1. TiNb2Ru4Al in R-3m, +2% biaxial strain in the (0001) plane, other dimensions held: HSE06 density of states within about 0.2 eV of the Fermi level 0.233 states/eV per atom, energy relative to the unstrained cell 20.74 meV/atom, mean in-plane stress, positive in tension 10.82 GPa
2. orthorhombic Hf$_{2}$Rh$_{4}$NiPd in No. 65: GGA-PBEsol density of states within about 0.2 eV of the Fermi level 0.953 states/eV per atom
3. tetragonal germanium ditelluride (GeTe$_{2}$) in No. 140: LDA+SOC density of states within about 0.2 eV of the Fermi level 0.312 states/eV per atom
4. ScNi2Pt2Au in Imm2, +1.6% biaxial strain in the (001) plane: r²SCAN+rVV10 density of states within about 0.2 eV of the Fermi level 0.734 states/eV per atom, energy relative to the unstrained cell 6.481 meV/atom, mean in-plane stress, positive in tension 4.346 GPa
5. orthorhombic OsRhPtNi in No. 47, +3.6% biaxial strain parallel to (010), zero out-of-plane strain: r²SCAN density of states within about 0.2 eV of the Fermi level 1.564 states/eV per atom, mean Fermi velocity 2.885 10⁵ m/s, energy relative to the unstrained cell 65.00 meV/atom, mean in-plane stress, positive in tension 19.52 GPa
6. rhombohedral P$_{3}$Se$_{4}$ in No. 166: r²SCAN+rVV10 density of states within about 0.2 eV of the Fermi level 0.424 states/eV per atom
7. orthorhombic YNi$_{2}$Ga$_{2}$ in No. 70: GGA-PBEsol density of states within about 0.2 eV of the Fermi level 0.706 states/eV per atom
8. orthorhombic Sn$_{3}$CdO$_{4}$ in No. 38, lattice parameters set to Sn$_{3}$ZnO$_{4}$ values: r²SCAN+rVV10 density of states within about 0.2 eV of the Fermi level 0.033 states/eV per atom
9. Ti2TaRh in Ama2: HSE06 density of states within about 0.2 eV of the Fermi level 0.629 states/eV per atom
10. orthorhombic TiVNi$_{8}$ in No. 47: r²SCAN density of states within about 0.2 eV of the Fermi level 1.315 states/eV per atom
11. Sc2TiZnN in P4/mmm, -1.5% uniaxial strain along [001]: r²SCAN+rVV10 density of states within about 0.2 eV of the Fermi level 0.460 states/eV per atom
12. Mg2Ni in Fm-3m: rSCAN density of states within about 0.2 eV of the Fermi level 0.374 states/eV per atom, mean Fermi velocity 7.907 10⁵ m/s